ScInSe2 in R-3m by r2SCAN+rVV10, without spin-orbit coupling, averaged at 300 K, over all directions => average hole effective mass 0.21 m₀
LiAgGaAlO4 in Pc by r2SCAN+rVV10, averaged at 300 K => average hole effective mass 1.86 m₀
Sr2MgTeO6 in C2/m by r2SCAN, averaged at 300 K, over all directions => average hole effective mass 1.86 m₀
Ge2Si2IBr in P2/m by r2SCAN, averaged at 300 K, over all directions => average hole effective mass 0.45 m₀
Co4Sb9As3 in R3 by r2SCAN+rVV10, without spin-orbit coupling, averaged at 300 K, over all directions => average hole effective mass 0.12 m₀
Na2SnS3 in C2/m by r2SCAN+rVV10, averaged at 300 K => average hole effective mass 1.21 m₀
GeTe3O8 in Ia-3 by r2SCAN, averaged at 300 K, over all directions => average hole effective mass 6.60 m₀
Tl2NiMnO6 in R3 by r2SCAN+U, averaged at 300 K => average hole effective mass 3.67 m₀
NaAgGaAlO4 in P2/m by r2SCAN+rVV10, averaged at 300 K => average hole effective mass 2.88 m₀
Zn2SiS4 in I-4 by r2SCAN+rVV10, averaged at 300 K => average hole effective mass 1.11 m₀
MgZn4O5 in P2_1 by r2SCAN, averaged at 300 K, over all directions => average hole effective mass 2.51 m₀
Sr2ScSbO6 in P21/c by r2SCAN, averaged at 300 K, over all directions => average hole effective mass 2.51 m₀
HfSn2S4 in Pnma by r2SCAN+rVV10, without spin-orbit coupling, averaged at 300 K, over all directions => average hole effective mass 0.96 m₀
PbMgSc4S8 in F-43m by a calculation of effective masses (r2SCAN on HSE06's structure, without spin-orbit coupling) => average hole effective mass 0.76 m₀, minimum eigenvalue of the hole effective-mass tensor 0.76 m₀, hole effective mass in the heaviest direction 0.76 m₀, valence-band DOS effective mass 2.58 m₀, VB1–VB2 splitting at the VBM 1.85 eV, smallest separation ΔE_min to the next band for near-edge hole states 1.56 eV
Zn2InOF5 in Pmn21 by r2SCAN+rVV10, averaged at 300 K => average hole effective mass 10.82 m₀
RaBr2 in Fm-3m by r2SCAN, averaged at 300 K, over all directions => average hole effective mass 1.29 m₀
TmAgGeTe3 in P3m1 by r2SCAN+rVV10, without spin-orbit coupling, averaged at 300 K, over all directions => average hole effective mass 0.33 m₀
NdCrS3 in Pnma by r2SCAN, without spin-orbit coupling, averaged at 300 K, over all directions => average hole effective mass 0.57 m₀
garnet-type Ca3In2Si3O12 by r2SCAN, averaged at 300 K, over all directions => average hole effective mass 14.04 m₀
Ni2SiO6 in P-31m by r2SCAN+U+rVV10, without spin-orbit coupling, averaged at 300 K, over all directions => average hole effective mass 1.22 m₀
1T-HfSe2 in P-3m1 by r2SCAN+rVV10, without spin-orbit coupling, averaged at 300 K, over all directions => average hole effective mass 0.51 m₀
Ac2Sn2O7 in Fd-3m by r2SCAN, without spin-orbit coupling, averaged at 300 K, over all directions => average hole effective mass 2.18 m₀
Y2Sn2O5S2 in I4/mmm by r2SCAN+rVV10, averaged at 300 K => average hole effective mass 0.82 m₀
Na2GeS3 in P21/c by r2SCAN, averaged at 300 K, over all directions => average hole effective mass 0.99 m₀